First-principles data

[GGA-PBE] Ge2MoSiO6, two-dimensional crystal (remark: doubtful: it includes the strain energy of another functional's geometry): mixing energy relative to isostructural GeMoO3 and GeSiO3 sheets = 136.3 meV/atom